DFT results

* AgAl3P2Te2 (P-4m2): LDA (remark: doubtful: it includes the strain energy of another functional's geometry) formation energy from the elements -0.4 eV/atom
* HfNb5Au2 (P-4m2): r²SCAN formation energy from the elements -0.2 eV/atom
* LiMgRhH6 (F-43m): RPA@r²SCAN formation energy from the elements -0.3 eV/atom
* AlB4N5 (I-4m2): r²SCAN formation energy from the elements -1.2 eV/atom
* Zr3CuPd2Al3 (P-62m): GGA-PBEsol formation energy from the elements -0.7 eV/atom
* BaZnBiF (P4/nmm): HSE06 (remark: doubtful: it includes the strain energy of another functional's geometry) formation energy from the elements -1.8 eV/atom
* TiV2 (Fd-3m): HSE06 formation energy from the elements 0.1 eV/atom
* RbKPdBr2Cl2 (P2/m): vdW-DF2 formation energy from the elements -1.6 eV/atom
* W2B3 (Imm2): revTPSS (remark: doubtful: it includes the strain energy of another functional's geometry) formation energy from the elements -0.4 eV/atom
* VIr (Pm-3m): TM formation energy from the elements -0.2 eV/atom
* Mg2CoAl3 (P63/mmc): PET-OMat-S (machine-learned potential) formation energy from the elements -0.2 eV/atom
* RuIr2Cu (P4/mmm): PET-OMat-S (machine-learned potential) formation energy from the elements 0.0 eV/atom
* W2TaMo3 (P4mm): GGA-PBEsol formation energy from the elements -0.1 eV/atom
* Hf4NiAl (I422): GGA-PBEsol formation energy from the elements -0.3 eV/atom
* Ba2LaNbO6 (R-3): MACE-MPA-0+D3(BJ) (machine-learned potential) formation energy from the elements -3.2 eV/atom
* Ca2LaCu (P4mm): r²SCAN formation energy from the elements 0.0 eV/atom
* Na2TeSOF4 (Cm): r²SCAN formation energy from the elements -1.9 eV/atom
* SrRuRhP2 (I-4m2): HSE06 formation energy from the elements -1.1 eV/atom
* ordered Cs0.2K0.4Na0.4H (C2/m): r²SCAN formation energy from the elements -0.2 eV/atom
* Cu2TiTe3 (Imm2): SevenNet-0 (machine-learned potential) formation energy from the elements -0.3 eV/atom
* AlYGaSn (Pmmm): r²SCAN+rVV10 formation energy from the elements -0.5 eV/atom
* ordered ZrSi0.25Ge1.75 (Cm): GGA-PBEsol formation energy from the elements -0.7 eV/atom
* La2Ag3Al (Cm): LDA (remark: doubtful: it includes the strain energy of another functional's geometry) formation energy from the elements -0.3 eV/atom
* Be3HgZn2Te6 (P3m1): PET-OMat-S+D3(BJ) (machine-learned potential) formation energy from the elements -0.2 eV/atom